First-principles data

| Compound | Space group | Case | Functional | Remark | Result |
|---|---|---|---|---|---|
| clean α-Al₂O₃(0001) surface | - | ordered monolayer of the phosphonic acid C6H7O3P (R-PO(OH)2 → RPO3H* + H*, R = phenyl, H* on a surface anion), 5.11 molecules per square nanometre, with 2 in the computational cell | rev-vdW-DF2 | not checked against measurements; protons moved, so the layer isn't quite the equation's product; includes a rearrangement of the surface | reaction energy per molecule (from the uncoated surface and the gas, negative if favourable) -3.72 eV; reaction energy per area (from the uncoated surface and the gas, negative if favourable) -19.0 eV/nm² |
| Sc/F co-substituted polar orthorhombic HfO₂, Sc at 12.5% of the cation sublattice and F at 6.25% of the anion sublattice | - | zero external stress, random alloy modelled by one Hf₂₈Sc₄O₆₀F₄ SQS | DFT-LDA | not checked against measurements | lattice constant a 5.175 Å; lattice constant b 4.975 Å; lattice constant c 5.008 Å |
| isolated neutral B–Cr atom pair | - | lowest state found, φ defined by V(r) = (Z_1Z_2e²/4πε_0r)φ(r) | scalar-relativistic r²SCAN | not checked against measurements | screening function (0.8 Å apart) 0.0243; screening function (0.9 Å apart) 0.0155; screening function (1 Å apart) 0.00992; screening function (1.1 Å apart) 0.00630; screening function (1.2 Å apart) 0.00386; screening function (1.3 Å apart) 0.00213 |
| amorphous InGaZnO_x (In/Ga/Zn molar ratio 3/1/1) | - | O atom (bonded to 4 In; 3.57 Å from the defect) at an O vacancy holding one H (charge -1; as H on metal; the missing O was bonded to 3 In and 1 Ga; nearest metals Ga at 1.4 Å, In at 2.0 Å, In at 2.5 Å, In at 3.6 Å and Ga at 3.9 Å) | HSE06 on r²SCAN geometries | such values missed their lab check; a learned potential made the glass; metals trap two of the electrons, and in HSE06 such forms are almost never as stable as charge +1 | quadrupole coupling C_Q of ¹⁷O -2.16 MHz |
| pristine TiN(100) | - | C atom (bonded to 2 H, C and Si) of intact adsorbed Si(nPr)Cl3, coverage = 0.86/nm2 | r²SCAN+rVV10 | at best metastable, as a reacted form is lower; a bond of the surface opens | bond length C-H 1.09 Å; bond length C-C 1.53 Å; bond length C-Si 1.89 Å; height above the adsorbate-free surface's top heavy atom 3.6 Å |
| amorphous SiO₂ with a methylated surface, used as a model of SiOCH, having 2.8 Si-CH₃ and 1.4 OH per square nanometer | - | reaction O-H* + AlHMe2 → O-AlMe2* + H2 (AlHMe2 = hydridodimethylaluminium), at a gas pressure of 10 Pa, in a 1.45 nm² simulation cell | transition-state theory on optB88-vdW//r²SCAN+rVV10 | r2SCAN+rVV10 missed its lab check on sticking probabilities; one patch of a glass that a learned potential made; the slab may have a lower form | Arrhenius activation energy of the reaction from the adsorbed state (250 °C) 0.28 eV; log10 of the rate constant of the reaction from the adsorbed state in s⁻¹ (250 °C) 10.1; log10 of the reverse rate constant in s⁻¹ (250 °C) -1.2; log10 of the reaction probability per collision (250 °C) 0.0 |
| beta-MoSi2 | P6222 | interstitial Fe | r2SCAN meta-GGA | a lower state may be missing | unpaired electrons (charge -1) 1; unpaired electrons (charge -2) 0.0; local moment on the Fe atom (charge -1, in its PAW sphere) 0.70 μB |
| β-silicon nitride | P6₃/m | interstitial Fe (Feᵢ), total magnetic moment 3 μB for q = +1 and 2 μB for q = 0 | HSE06 hybrid DFT | such values missed their lab check | emission width at 0 K (hole capture at charge 0) 0.54 eV |
| Langmuir–Hinshelwood step cyclo[C(CHCH)CH(O)CHCHCHCH](a) + O(a) → cyclo[C(CHC)CH(O)CHCHCHCH](a) + OH(a) over Ru(101̄5) | - | - | rev-vdW-DF2 | not checked against measurements | reaction energy (each species adsorbed separately) -0.41 eV |
| an O vacancy with added H near the interface of amorphous SiO2 on amorphous InGaZnO4 (model 2) | - | 0.4 Å into the amorphous SiO2 from interface 1 | HSE06 hybrid DFT | one site in one model; includes a wider rearrangement of the stack; the passivant doesn't stay bonded at the defect; an unsure charge correction; its depth differs with its charge; not checked against measurements | passivation reaction energy (negative if exothermic) exchanging atoms with H2 molecules (Fermi level at mid-gap of amorphous InGaZnO4) -2.58 eV |
| 1H-WSe₂ monolayer, free-standing, with one top-side Se point vacancy and one Sn atom | - | - | HSE06+rVV10 on r²SCAN+rVV10 geometries | not checked against measurements; assumes that the spin changes freely | barrier to pass through the sheet from where it lands (from above) 6.39 eV; barrier to pass through the sheet from where it lands (from below) 3.81 eV |
| gaseous Mo(tBu)Cl4 | - | name: (tert-butyl)tetrachloromolybdenum | ωB97M-V//ωB97X-D3(BJ) | not checked against measurements | adiabatic electron affinity 3.79 eV |
| the gas-phase reaction MoCl4 → MoCl3 + Cl | - | - | r²SCAN-D4//PBE0-D3(BJ) | - | reaction enthalpy at 298 K 355.9 kJ/mol |
| InGaZnO₄ quenched into the amorphous state at 270 K ps⁻¹ | - | O atom (bonded to 1 Ga and 2 Zn; 2.58 Å from the defect) at interstitial H (charge -1; as H on metal; nearest metals Zn at 1.7 Å, In at 2.0 Å, Zn at 2.1 Å, Ga at 2.7 Å and Ga at 3.4 Å) | r2SCAN meta-GGA | such values missed their lab check; a learned potential made the glass; usually not the lowest form at this charge | quadrupole coupling C_Q of ¹⁷O 4.72 MHz; field-gradient asymmetry η 0.80 |
| dissociative electron attachment to gas-phase CF₂ICF₂I yielding I⁻ and CF₂ICF₂ | - | parent molecule: tetrafluoro-1,2-diiodoethane | ωB97M-V//ωB97X-D3(BJ) | not checked against measurements | thermochemical threshold energy at 0 K -0.80 eV |
| TiSi (titanium monosilicide) | Pnma | Ti-Si divacancy | r2SCAN meta-GGA | not checked against measurements; uses lower magnetic states in which it wasn't relaxed | binding energy (positive if they attract) (Si vacancy and Ti vacancy) 0.89 eV |
| zinc-blende aluminum phosphide | F4̄3m | interstitial B (Bᵢ), Δμ_i = 0 for all elements, relative to the elemental phases | HSE06 hybrid DFT | a lower state may be missing; not checked against measurements | formation energy with Fermi level in mid gap 4.07 eV; most stable charge with Fermi level in mid gap 1 e; formation energy with Fermi level at valence band top (charge +3) 1.82 eV; formation energy with Fermi level at valence band top (charge +2) 2.31 eV; formation energy with Fermi level at valence band top (charge +1) 2.92 eV; formation energy with Fermi level at valence band top (charge 0) 4.68 eV |
| sphalerite zinc telluride | - | Si incorporated on the Zn sublattice (Si_Zn) | G0W0@r²SCAN + r²SCAN+rVV10 relaxation energies | a charge may not be stable; spin-orbit coupling matters here, and is left out; not converged with the cell's size; not checked against measurements | transition level above valence band (0/-2) 2.46 eV |
| 8-formula-unit anatase TiO₂ cell containing 1 substitutional Nd_Ti and 1 interstitial H_i | - | lowest-energy configuration found, relaxed to zero stress, space group P1, parent anatase axes with a ≤ b, single domain at 0 K and constant strain | DFT (PBEsol) | the same calculation in r2SCAN+rVV10 missed its lab check; the cell is polar, so this may be a frozen ferroelectric's response | lowest principal static permittivity 25.9; middle principal static permittivity 37.1; highest principal static permittivity 63.5 |
| an isolated pair of neutral Os and Bi atoms | - | lowest electronic state found, spin-unrestricted | scalar-relativistic ωB97M-V | unlike r2SCAN's | net number of unpaired spins (0.45 Å apart) 3 |
| bare C54-phase TiSi₂(001) | - | reaction Ru(tmm)(CO)3 → Ru(tmm)(CO)2* + CO* (Ru(tmm)(CO)3 = tricarbonyl(trimethylenemethane)ruthenium) at a full inhibitor layer of acetic acid (bound by AcOH → C2H3O2* + H*; 3.2 per nm²), less one molecule per cell,, 1.57 nm² surface unit cell | optB88-vdW//r²SCAN+rVV10 | not checked against measurements; a spectator ligand has slipped on or left its metal; from a constrained structure, not a true saddle; the slab has a lower form | transition-state energy (relative to the separated reactants) -0.07 eV; shift of the transition-state energy by the inhibitor (inhibited less uninhibited surface, each at its best site) 2.12 eV |
| C15 CaAl₂ | - | - | RPBE + Boltzmann transport | the same calculation in r2SCAN missed its lab check | electron mean free path at 295 K, as ρλ over the phonon-limited resistivity 10.8 nm; current-weighted electron mean free path at 295 K 11.2 nm |
| isolated Ni_ad on Cl:Si(100)-(2×1) (one Si–Cl bond per dimer atom) | - | - | r²SCAN+rVV10 | - | distance to the nearest Si atom (at the easiest hop's saddle) 2.16 Å; height above the clean surface's outermost atom (at the easiest hop's saddle) -1.08 Å; Bader charge (at the easiest hop's saddle) -0.02 e; magnitude of its Hirshfeld spin moment (at the easiest hop's saddle) 0.00 μB |
| Si dangling bond (two Si and one O back bonds) near the interface of HfO₂ on Si(001) with a SiO₂ interlayer | - | 0.5 Å into the Si from interface 4, the lower (001) face of Si against SiO2, total charge -1, reaction: Si-H + H in a bond of the channel → bare Si + H2 | HISS + transition-state theory with a kT/h prefactor | one path at one site in one model; the bonds that change differ from those named; the products have a lower arrangement; the same calculation in HSE06 missed its lab check | log10 of the zero-point-corrected reverse rate per second (at 125 °C) 3.3; log10 of the zero-point-corrected reverse rate per second (at 400 °C) 7.5 |
| zinc-blende aluminum arsenide | - | interstitial N (Nᵢ), in the lowest-energy configuration along its migration path | HSE06 hybrid DFT | not checked against measurements | relaxation volume (charge -1, Fermi level at the valence band top) 9.2 Å³; relaxation volume (charge -1, Fermi level at the conduction band bottom) 12.5 Å³ |
| monoclinic hafnium oxide | P2₁/c | H–O complex (Hᵢ–Oᵢ), charge -1, C1 symmetry, local vibrational mode: the 3rd highest of 3, a bend or wag of H across its bond to O | RPBE at r²SCAN's lattice | may lie within the host's longitudinal optical band | harmonic wavenumber 839 cm-1 |
| ordered Hf₀.₅Zr₀.₅O₂ | Pc | Ge incorporated on the Hf sublattice (Ge_Hf), ordered alloy, lowest-energy configuration for each charge state | r2SCAN meta-GGA | not checked against measurements | lowest principal value of the elastic dipole (positive if it expands the crystal) (charge -2, Fermi level at the valence band top) 9.1 eV; middle principal value of the elastic dipole (positive if it expands the crystal) (charge -2, Fermi level at the valence band top) 12.7 eV; highest principal value of the elastic dipole (positive if it expands the crystal) (charge -2, Fermi level at the valence band top) 17.6 eV |
| gas-phase protolysis Ti(N(CH3)2)3Cp + HCl → Ti(N(CH3)2)2CpCl + HN(CH3)2 | - | - | ωB97M-V//ωB97X-D3(BJ) | this method missed its lab check on transition metals' reaction enthalpies | reaction enthalpy at 298 K -105.6 kJ/mol; Gibbs energy of reaction at 100 °C and 1 bar -114.3 kJ/mol; Gibbs energy of reaction at 200 °C and 1 bar -117.0 kJ/mol; Gibbs energy of reaction at 300 °C and 1 bar -119.5 kJ/mol; Gibbs energy of reaction at 400 °C and 1 bar -121.9 kJ/mol |
| NiAl (nickel monoaluminide) | Pm3̄m | step along [1-10] on the (110) surface, unreconstructed monolayer-high step on vicinal (2 2 1̄) with 5.7 Å wide terraces, second most favorable edge termination in PBEsol at the midpoint of the chemical potential range, 7-fold Ni as its least coordinated atom, Al-deficient by 0.5 atoms per step repeat compared with bulk plus terraces | r²SCAN+rVV10 on rescaled PBEsol geometries | such dipoles came out smaller than the few measured ones | step dipole moment per period (positive if it lowers the work function) 0.111 D |
| rupture of the Si–Si bond in Si(OH)₃-SiH₃ (a cluster representing silicon) on acid hydrolysis with H₃O⁺ in aqueous medium | - | plus 3 explicit H2O, etchant conc. 1 M, proceeding associatively | PBE0-D3(BJ)/SMD//B3LYP-D4 | this method missed its lab check; the change with temperature is unreliable; probably too high, as the hydronium must stay beside the bond | log10 of the Eyring rate per bond in s⁻¹ (80 °C, 1 mol/L of etchant) -9.2; log10 of the Eyring rate per bond in s⁻¹ (160 °C, 1 mol/L of etchant) -7.0 |
| one Sc atom on free-standing graphene with a divacancy whose 4 rim atoms are each terminated by one H | - | - | HSE06+rVV10 on r²SCAN+rVV10 geometries | not checked against measurements; leaving the opening costs more | barrier to pass through the sheet from where it lands 0.82 eV; barrier to pass through the sheet from its deepest site 1.07 eV |
| the gas-phase dissociation RuH2(PF3)3 → RuH2(PF3)2 + PF3 | - | - | r²SCAN-D4//ωB97X-D3(BJ) | not checked against measurements | bond dissociation energy at 0 K 1.94 eV |